r2SCAN+rVV10 gives CsAgHfTe2Se in No. 11 a formation energy per atom of -1.08 eV atom⁻¹.
r²SCAN predicts that Yb6Cu22Zn in No. 160 has an atomic volume of 15.0 Å³ per atom.